Relaxed structures from a DFT study of these cases, among others:
- the reaction 1/2 H2(g) → H(surface) on initially bare Au(100), after adsorbing 0.7 H per nm²
- the reaction H(g) → H(surface) on initially bare Au(100), after adsorbing 0.7 H per nm²
- the removal of one surface atom as Au(g) on initially bare Au(100), after adsorbing 0.7 H per nm²
- the removal of one surface atom as AuH(g) on initially bare Au(100), after adsorbing 0.7 H per nm²
- the removal of one surface atom as Au(g) on bare Au(100)
- the reaction 1/2 H2(g) → H(surface) on initially bare Au(100), after adsorbing 3.0 H per nm²
- the reaction H(g) → H(surface) on initially bare Au(100), after adsorbing 3.0 H per nm²
- the removal of one surface atom as Au(g) on initially bare Au(100), after adsorbing 3.0 H per nm²

They can include metastable forms and reference structures, such as a clean host or a free molecule. Learned potentials proposed many of the starting structures, and made any amorphous part.

The surface at one coverage (Au80H), relaxed in r2SCAN+rVV10 with the first 32 atoms held:
81
Lattice="11.5975 0 0 0 11.5975 0 0 0 28" pbc="T T F"
Au 1.45 1.45 2
Au 4.349 1.45 2
Au 7.248 1.45 2
Au 10.148 1.45 2
Au 1.45 4.349 2
Au 4.349 4.349 2
Au 7.248 4.349 2
Au 10.148 4.349 2
Au 1.45 7.248 2
Au 4.349 7.248 2
Au 7.248 7.248 2
Au 10.148 7.248 2
Au 1.45 10.148 2
Au 4.349 10.148 2
Au 7.248 10.148 2
Au 10.148 10.148 2
Au 0 0 4.05
Au 2.899 0 4.05
Au 5.799 0 4.05
Au 8.698 0 4.05
Au 0 2.899 4.05
Au 2.899 2.899 4.05
Au 5.799 2.899 4.05
Au 8.698 2.899 4.05
Au 0 5.799 4.05
Au 2.899 5.799 4.05
Au 5.799 5.799 4.05
Au 8.698 5.799 4.05
Au 0 8.698 4.05
Au 2.899 8.698 4.05
Au 5.799 8.698 4.05
Au 8.698 8.698 4.05
Au 1.457 1.452 6.103
Au 4.349 1.451 6.103
Au 7.241 1.452 6.103
Au 10.148 1.45 6.095
Au 1.45 4.342 6.096
Au 4.349 4.348 6.105
Au 7.248 4.342 6.096
Au 10.148 4.351 6.102
Au 4.349 7.25 6.105
Au 10.148 7.246 6.102
Au 1.45 7.255 6.096
Au 7.248 7.255 6.096
Au 1.457 10.145 6.103
Au 4.349 10.146 6.103
Au 7.241 10.145 6.103
Au 10.148 10.147 6.095
Au 0.001 0 8.145
Au 2.898 0 8.143
Au 5.8 0 8.143
Au 8.697 0 8.145
Au 0.003 2.894 8.145
Au 8.695 2.894 8.145
Au 0.005 5.799 8.143
Au 2.903 5.799 8.146
Au 5.795 5.799 8.146
Au 8.694 5.799 8.143
Au 0.003 8.704 8.145
Au 8.695 8.704 8.145
Au 2.911 2.917 8.173
Au 5.787 2.917 8.173
Au 2.911 8.68 8.173
Au 5.787 8.68 8.173
Au 1.45 1.445 10.174
Au 4.349 1.444 10.173
Au 7.248 1.445 10.174
Au 10.148 1.448 10.173
Au 1.424 4.346 10.172
Au 7.275 4.346 10.172
Au 10.148 4.348 10.171
Au 10.148 7.249 10.171
Au 1.423 7.251 10.172
Au 7.275 7.251 10.172
Au 10.148 10.149 10.173
Au 1.45 10.152 10.174
Au 4.349 10.154 10.172
Au 7.248 10.152 10.174
Au 4.349 4.298 10.269
Au 4.349 7.3 10.271
H 4.348 5.8 11.193

A gas (AuH), relaxed in r2SCAN+rVV10:
2
AuH
Au 0 0.008 -0.76
H 0 -0.008 0.76

The surface at one coverage (Au80H4), relaxed in r2SCAN+rVV10 with the first 32 atoms held:
84
Lattice="11.5975 0 0 0 11.5975 0 0 0 28" pbc="T T F"
Au 1.45 1.45 2
Au 4.349 1.45 2
Au 7.248 1.45 2
Au 10.148 1.45 2
Au 1.45 4.349 2
Au 4.349 4.349 2
Au 7.248 4.349 2
Au 10.148 4.349 2
Au 1.45 7.248 2
Au 4.349 7.248 2
Au 7.248 7.248 2
Au 10.148 7.248 2
Au 1.45 10.148 2
Au 4.349 10.148 2
Au 7.248 10.148 2
Au 10.148 10.148 2
Au 0 0 4.05
Au 2.899 0 4.05
Au 5.799 0 4.05
Au 8.698 0 4.05
Au 0 2.899 4.05
Au 2.899 2.899 4.05
Au 5.799 2.899 4.05
Au 8.698 2.899 4.05
Au 0 5.799 4.05
Au 2.899 5.799 4.05
Au 5.799 5.799 4.05
Au 8.698 5.799 4.05
Au 0 8.698 4.05
Au 2.899 8.698 4.05
Au 5.799 8.698 4.05
Au 8.698 8.698 4.05
Au 1.458 1.436 6.108
Au 4.338 1.436 6.108
Au 7.256 1.436 6.108
Au 10.137 1.437 6.108
Au 1.454 4.338 6.089
Au 4.342 4.338 6.089
Au 7.253 4.338 6.089
Au 10.141 4.338 6.089
Au 1.454 7.261 6.089
Au 4.342 7.261 6.089
Au 7.253 7.261 6.089
Au 10.141 7.261 6.089
Au 1.458 10.163 6.108
Au 4.338 10.163 6.109
Au 7.256 10.163 6.108
Au 10.137 10.163 6.108
Au 5.797 0.001 8.143
Au 11.595 0.001 8.143
Au 5.796 2.891 8.117
Au 11.595 2.891 8.117
Au 2.897 5.8 8.104
Au 5.796 5.8 8.113
Au 8.696 5.8 8.104
Au 11.595 5.8 8.113
Au 5.797 8.709 8.117
Au 11.595 8.709 8.117
Au 2.897 2.863 8.165
Au 8.696 2.863 8.165
Au 2.897 8.738 8.166
Au 8.696 8.738 8.166
Au 2.897 0.002 8.259
Au 8.696 0.002 8.259
Au 1.45 4.383 10.143
Au 4.343 4.383 10.143
Au 7.249 4.383 10.143
Au 10.142 4.383 10.143
Au 1.451 7.217 10.143
Au 4.343 7.217 10.143
Au 7.249 7.217 10.143
Au 10.142 7.217 10.143
Au 1.489 1.503 10.264
Au 4.304 1.503 10.264
Au 7.287 1.503 10.264
Au 10.103 1.503 10.264
Au 1.489 10.098 10.264
Au 4.305 10.098 10.264
Au 7.288 10.098 10.264
Au 10.104 10.098 10.264
H 5.796 1.523 11.202
H 11.595 1.523 11.202
H 5.797 10.079 11.203
H 11.595 10.079 11.203

The surface at one coverage (Au80H8), relaxed in r2SCAN+rVV10 with the first 32 atoms held:
88
Lattice="11.5975 0 0 0 11.5975 0 0 0 28" pbc="T T F"
Au 1.45 1.45 2
Au 4.349 1.45 2
Au 7.248 1.45 2
Au 10.148 1.45 2
Au 1.45 4.349 2
Au 4.349 4.349 2
Au 7.248 4.349 2
Au 10.148 4.349 2
Au 1.45 7.248 2
Au 4.349 7.248 2
Au 7.248 7.248 2
Au 10.148 7.248 2
Au 1.45 10.148 2
Au 4.349 10.148 2
Au 7.248 10.148 2
Au 10.148 10.148 2
Au 0 0 4.05
Au 2.899 0 4.05
Au 5.799 0 4.05
Au 8.698 0 4.05
Au 0 2.899 4.05
Au 2.899 2.899 4.05
Au 5.799 2.899 4.05
Au 8.698 2.899 4.05
Au 0 5.799 4.05
Au 2.899 5.799 4.05
Au 5.799 5.799 4.05
Au 8.698 5.799 4.05
Au 0 8.698 4.05
Au 2.899 8.698 4.05
Au 5.799 8.698 4.05
Au 8.698 8.698 4.05
Au 1.445 1.453 6.102
Au 4.352 1.453 6.102
Au 7.244 1.453 6.102
Au 10.15 1.453 6.102
Au 1.445 4.347 6.102
Au 4.352 4.347 6.102
Au 7.244 4.347 6.102
Au 10.15 4.347 6.102
Au 1.452 7.252 6.102
Au 4.344 7.252 6.102
Au 7.251 7.252 6.102
Au 10.143 7.252 6.102
Au 1.452 10.146 6.102
Au 4.344 10.146 6.102
Au 7.251 10.146 6.102
Au 10.143 10.146 6.102
Au 5.797 0.025 8.143
Au 11.595 0.025 8.143
Au 2.897 2.9 8.108
Au 8.696 2.901 8.108
Au 2.897 5.824 8.143
Au 5.797 5.775 8.143
Au 8.696 5.824 8.143
Au 11.595 5.776 8.143
Au 5.797 8.699 8.108
Au 11.596 8.699 8.108
Au 2.897 11.574 8.143
Au 8.696 11.574 8.143
Au 5.797 2.9 8.215
Au 11.595 2.901 8.215
Au 2.897 8.699 8.215
Au 8.696 8.699 8.215
Au 1.407 1.442 10.24
Au 4.387 1.442 10.24
Au 7.206 1.442 10.24
Au 10.186 1.442 10.24
Au 1.407 4.359 10.24
Au 4.387 4.359 10.24
Au 7.206 4.359 10.24
Au 10.186 4.359 10.24
Au 1.488 7.24 10.24
Au 4.307 7.24 10.24
Au 7.287 7.24 10.24
Au 10.105 7.24 10.24
Au 1.488 10.158 10.24
Au 4.306 10.158 10.24
Au 7.287 10.158 10.24
Au 10.105 10.158 10.24
H 2.897 1.418 11.184
H 8.696 1.418 11.184
H 2.897 4.386 11.184
H 8.696 4.386 11.184
H 5.797 7.218 11.184
H 11.596 7.217 11.184
H 5.796 10.184 11.184
H 11.595 10.184 11.184

The surface at one coverage (Au80H12), relaxed in r2SCAN+rVV10 with the first 32 atoms held:
92
Lattice="11.5975 0 0 0 11.5975 0 0 0 28" pbc="T T F"
Au 1.45 1.45 2
Au 4.349 1.45 2
Au 7.248 1.45 2
Au 10.148 1.45 2
Au 1.45 4.349 2
Au 4.349 4.349 2
Au 7.248 4.349 2
Au 10.148 4.349 2
Au 1.45 7.248 2
Au 4.349 7.248 2
Au 7.248 7.248 2
Au 10.148 7.248 2
Au 1.45 10.148 2
Au 4.349 10.148 2
Au 7.248 10.148 2
Au 10.148 10.148 2
Au 0 0 4.05
Au 2.899 0 4.05
Au 5.799 0 4.05
Au 8.698 0 4.05
Au 0 2.899 4.05
Au 2.899 2.899 4.05
Au 5.799 2.899 4.05
Au 8.698 2.899 4.05
Au 0 5.799 4.05
Au 2.899 5.799 4.05
Au 5.799 5.799 4.05
Au 8.698 5.799 4.05
Au 0 8.698 4.05
Au 2.899 8.698 4.05
Au 5.799 8.698 4.05
Au 8.698 8.698 4.05
Au 1.435 1.445 6.093
Au 7.265 1.436 6.1
Au 4.364 1.455 6.088
Au 10.136 1.459 6.108
Au 4.364 4.343 6.087
Au 10.136 4.34 6.108
Au 1.435 4.354 6.093
Au 7.265 4.363 6.1
Au 1.433 7.234 6.1
Au 7.263 7.243 6.093
Au 4.334 7.254 6.088
Au 10.159 7.257 6.108
Au 4.334 10.142 6.088
Au 10.16 10.139 6.108
Au 1.433 10.162 6.101
Au 7.263 10.152 6.093
Au 2.904 0.041 8.133
Au 2.863 2.9 8.109
Au 5.837 2.9 8.098
Au 2.904 5.759 8.132
Au 5.793 5.839 8.133
Au 2.861 8.698 8.098
Au 5.833 8.699 8.109
Au 5.793 11.558 8.132
Au 11.582 0.037 8.158
Au 8.713 2.9 8.188
Au 11.589 2.9 8.189
Au 8.712 5.836 8.159
Au 11.582 5.763 8.158
Au 8.706 8.699 8.189
Au 11.582 8.698 8.188
Au 8.713 11.562 8.158
Au 4.394 1.415 10.19
Au 7.199 1.481 10.198
Au 7.199 4.319 10.198
Au 4.393 4.384 10.189
Au 4.303 7.214 10.19
Au 1.499 7.279 10.197
Au 1.499 10.117 10.198
Au 4.304 10.183 10.189
Au 10.098 1.449 10.299
Au 1.508 1.458 10.294
Au 1.507 4.341 10.295
Au 10.098 4.351 10.3
Au 10.197 7.247 10.3
Au 7.19 7.257 10.294
Au 7.19 10.14 10.294
Au 10.197 10.15 10.3
H 4.434 2.9 11.147
H 4.262 8.699 11.147
H 7.172 0.049 11.223
H 1.524 5.847 11.224
H 7.172 5.751 11.224
H 1.524 11.549 11.224
H 10.148 0.001 11.305
H 1.449 2.899 11.312
H 10.058 2.9 11.303
H 10.148 5.8 11.305
H 7.246 8.699 11.312
H 10.237 8.699 11.303

The surface at one coverage (Au80H16), relaxed in r2SCAN+rVV10 with the first 32 atoms held:
96
Lattice="11.5975 0 0 0 11.5975 0 0 0 28" pbc="T T F"
Au 1.45 1.45 2
Au 4.349 1.45 2
Au 7.248 1.45 2
Au 10.148 1.45 2
Au 1.45 4.349 2
Au 4.349 4.349 2
Au 7.248 4.349 2
Au 10.148 4.349 2
Au 1.45 7.248 2
Au 4.349 7.248 2
Au 7.248 7.248 2
Au 10.148 7.248 2
Au 1.45 10.148 2
Au 4.349 10.148 2
Au 7.248 10.148 2
Au 10.148 10.148 2
Au 0 0 4.05
Au 2.899 0 4.05
Au 5.799 0 4.05
Au 8.698 0 4.05
Au 0 2.899 4.05
Au 2.899 2.899 4.05
Au 5.799 2.899 4.05
Au 8.698 2.899 4.05
Au 0 5.799 4.05
Au 2.899 5.799 4.05
Au 5.799 5.799 4.05
Au 8.698 5.799 4.05
Au 0 8.698 4.05
Au 2.899 8.698 4.05
Au 5.799 8.698 4.05
Au 8.698 8.698 4.05
Au 1.448 1.451 6.095
Au 4.347 1.451 6.095
Au 7.246 1.451 6.095
Au 10.146 1.451 6.095
Au 1.448 4.351 6.095
Au 4.347 4.351 6.095
Au 7.247 4.351 6.095
Au 10.146 4.35 6.096
Au 1.448 7.25 6.095
Au 4.347 7.25 6.095
Au 7.247 7.25 6.095
Au 10.146 7.25 6.095
Au 1.448 10.149 6.095
Au 4.347 10.149 6.095
Au 7.247 10.149 6.095
Au 10.146 10.149 6.095
Au 2.896 0.003 8.138
Au 5.796 0.002 8.138
Au 8.695 0.002 8.138
Au 11.594 0.002 8.138
Au 2.896 2.902 8.138
Au 5.796 2.902 8.138
Au 8.695 2.901 8.138
Au 11.595 2.901 8.138
Au 2.896 5.801 8.138
Au 5.796 5.801 8.138
Au 8.695 5.801 8.138
Au 11.594 5.801 8.138
Au 2.897 8.7 8.138
Au 5.796 8.7 8.138
Au 8.695 8.7 8.138
Au 11.594 8.7 8.138
Au 1.446 1.453 10.237
Au 4.346 1.452 10.237
Au 7.245 1.452 10.236
Au 10.145 1.451 10.237
Au 1.446 4.352 10.236
Au 4.346 4.351 10.236
Au 7.245 4.351 10.236
Au 10.144 4.351 10.236
Au 1.446 7.251 10.236
Au 4.345 7.251 10.237
Au 7.245 7.25 10.237
Au 10.144 7.25 10.237
Au 7.245 10.15 10.236
Au 10.144 10.15 10.237
Au 1.446 10.151 10.236
Au 4.346 10.15 10.235
H 1.446 0.004 11.24
H 4.346 0.002 11.24
H 7.245 0.003 11.24
H 10.145 0.002 11.241
H 1.445 2.904 11.24
H 4.345 2.902 11.24
H 7.244 2.902 11.24
H 10.143 2.901 11.24
H 1.445 5.802 11.24
H 4.345 5.8 11.24
H 7.244 5.801 11.24
H 10.144 5.801 11.24
H 1.444 8.702 11.24
H 4.343 8.701 11.24
H 7.243 8.7 11.24
H 10.142 8.7 11.24

The surface at one coverage (Au80H24), relaxed in r2SCAN+rVV10 with the first 32 atoms held:
104
Lattice="11.5975 0 0 0 11.5975 0 0 0 28" pbc="T T F"
Au 1.45 1.45 2
Au 4.349 1.45 2
Au 7.248 1.45 2
Au 10.148 1.45 2
Au 1.45 4.349 2
Au 4.349 4.349 2
Au 7.248 4.349 2
Au 10.148 4.349 2
Au 1.45 7.248 2
Au 4.349 7.248 2
Au 7.248 7.248 2
Au 10.148 7.248 2
Au 1.45 10.148 2
Au 4.349 10.148 2
Au 7.248 10.148 2
Au 10.148 10.148 2
Au 0 0 4.05
Au 2.899 0 4.05
Au 5.799 0 4.05
Au 8.698 0 4.05
Au 0 2.899 4.05
Au 2.899 2.899 4.05
Au 5.799 2.899 4.05
Au 8.698 2.899 4.05
Au 0 5.799 4.05
Au 2.899 5.799 4.05
Au 5.799 5.799 4.05
Au 8.698 5.799 4.05
Au 0 8.698 4.05
Au 2.899 8.698 4.05
Au 5.799 8.698 4.05
Au 8.698 8.698 4.05
Au 1.449 1.433 6.127
Au 7.248 1.433 6.127
Au 1.45 4.291 6.103
Au 4.349 4.322 6.094
Au 7.248 4.291 6.103
Au 10.148 4.322 6.094
Au 4.349 7.223 6.082
Au 10.148 7.223 6.082
Au 1.45 7.271 6.074
Au 7.248 7.271 6.074
Au 1.449 10.195 6.108
Au 4.349 10.19 6.075
Au 7.248 10.195 6.108
Au 10.148 10.19 6.075
Au 4.349 1.458 6.157
Au 10.147 1.458 6.157
Au 0.004 5.739 8.097
Au 2.896 5.739 8.098
Au 5.802 5.739 8.097
Au 8.694 5.739 8.098
Au 2.905 8.756 8.075
Au 5.793 8.756 8.075
Au 8.704 8.756 8.075
Au 11.592 8.756 8.075
Au 2.901 2.895 8.236
Au 5.796 2.895 8.234
Au 8.7 2.895 8.236
Au 11.595 2.895 8.234
Au 2.94 0.022 8.275
Au 5.758 0.022 8.275
Au 8.738 0.022 8.275
Au 11.557 0.022 8.275
H 1.449 11.506 9.186
H 7.248 11.506 9.186
Au 1.45 7.262 10.011
Au 4.35 7.285 10.031
Au 7.249 7.262 10.011
Au 10.149 7.285 10.031
Au 1.448 4.369 10.201
Au 7.247 4.369 10.2
Au 4.348 10.08 10.231
Au 10.147 10.08 10.232
Au 4.349 1.573 10.285
Au 10.148 1.573 10.285
H 1.446 2.747 11.087
H 7.245 2.748 11.087
Au 4.346 4.747 11.246
Au 10.145 4.747 11.246
Au 1.446 1.118 11.374
Au 7.244 1.118 11.374
H 4.346 3.11 11.387
H 10.145 3.109 11.387
H 0.233 4.7 11.485
H 2.659 4.7 11.487
H 6.032 4.7 11.485
H 8.458 4.7 11.487
Au 1.448 9.728 11.49
Au 7.247 9.728 11.49
H 3.17 9.759 11.546
H 5.525 9.758 11.546
H 8.969 9.76 11.546
H 11.324 9.758 11.546
H 3.135 1.17 11.558
H 5.553 1.167 11.562
H 8.934 1.169 11.557
H 11.352 1.167 11.562
H 4.347 6.481 11.581
H 10.146 6.481 11.581
H 1.449 8.005 11.597
H 7.248 8.005 11.596
H 1.449 11.21 12.301
H 7.247 11.21 12.301

The surface at one coverage (Au80H32), relaxed in r2SCAN+rVV10 with the first 32 atoms held:
112
Lattice="11.5975 0 0 0 11.5975 0 0 0 28" pbc="T T F"
Au 1.45 1.45 2
Au 4.349 1.45 2
Au 7.248 1.45 2
Au 10.148 1.45 2
Au 1.45 4.349 2
Au 4.349 4.349 2
Au 7.248 4.349 2
Au 10.148 4.349 2
Au 1.45 7.248 2
Au 4.349 7.248 2
Au 7.248 7.248 2
Au 10.148 7.248 2
Au 1.45 10.148 2
Au 4.349 10.148 2
Au 7.248 10.148 2
Au 10.148 10.148 2
Au 0 0 4.05
Au 2.899 0 4.05
Au 5.799 0 4.05
Au 8.698 0 4.05
Au 0 2.899 4.05
Au 2.899 2.899 4.05
Au 5.799 2.899 4.05
Au 8.698 2.899 4.05
Au 0 5.799 4.05
Au 2.899 5.799 4.05
Au 5.799 5.799 4.05
Au 8.698 5.799 4.05
Au 0 8.698 4.05
Au 2.899 8.698 4.05
Au 5.799 8.698 4.05
Au 8.698 8.698 4.05
Au 1.448 1.434 6.098
Au 10.143 1.418 6.092
Au 4.35 1.47 6.09
Au 7.257 1.481 6.078
Au 1.477 4.348 6.109
Au 10.147 4.349 6.084
Au 4.355 4.361 6.113
Au 7.229 4.375 6.111
Au 1.47 7.25 6.127
Au 4.352 7.232 6.113
Au 10.139 7.244 6.09
Au 7.237 7.253 6.106
Au 1.423 10.145 6.11
Au 10.146 10.139 6.096
Au 4.354 10.15 6.075
Au 7.255 10.161 6.098
Au 2.944 0.041 8.102
Au 11.57 2.852 8.105
Au 11.554 5.801 8.134
Au 8.7 0.045 8.211
Au 5.802 0.08 8.15
Au 5.784 2.946 8.19
Au 8.742 2.912 8.163
Au 2.985 5.769 8.237
Au 8.704 5.816 8.193
Au 2.953 8.715 8.164
Au 5.784 8.746 8.172
Au 8.72 8.72 8.169
Au 11.533 8.656 8.22
Au 11.471 11.548 8.236
Au 2.974 2.909 8.262
Au 5.775 5.871 8.273
H 1.428 2.678 9.058
H 7.271 2.954 9.114
H 1.46 8.514 9.075
H 7.239 8.742 9.122
H 7.267 5.799 9.195
H 1.472 11.584 9.23
H 7.247 11.562 9.164
H 1.449 5.713 9.308
Au 10.146 4.323 10.188
Au 4.334 10.243 10.153
Au 4.421 1.575 10.267
Au 10.086 7.302 10.318
Au 4.361 7.485 10.324
Au 10.06 10.116 10.313
Au 10.283 1.528 10.35
Au 4.558 4.456 10.373
Au 1.438 10.384 10.544
Au 1.663 4.545 10.654
H 11.57 4.416 11.147
H 9.932 5.758 11.137
H 4.692 6.029 11.138
H 10.183 0.011 11.185
H 9.438 2.892 11.344
H 8.448 7.354 11.305
H 5.95 1.563 11.432
Au 1.742 1.787 11.63
Au 7.699 2.381 11.566
H 7.395 4.083 11.625
H 11.441 7.517 11.593
Au 1.529 7.74 11.607
H 0.072 1.77 11.702
H 3.265 7.779 11.726
Au 7.772 8.791 11.711
Au 6.417 11.476 11.724
H 1.632 0.145 11.762
H 7.988 0.687 11.803
H 3.442 1.616 11.784
H 1.629 6.116 11.785
H 6.423 7.91 11.797
H 9.293 9.692 11.832
H 4.886 10.631 11.775
H 1.889 3.528 12.01
H 4.66 3.802 12.004
H 1.343 9.482 11.979
H 7.055 10.112 12.585
Au 6.105 4.384 12.813
H 7.219 4.792 13.859
H 5.119 4.97 13.893

A gas (AuH2, net moment 1 μB), relaxed in r2SCAN+rVV10:
3
AuH2
Au -0.002 -0.291 -0.343
H 1.451 0.153 0.155
H -1.448 0.137 0.188
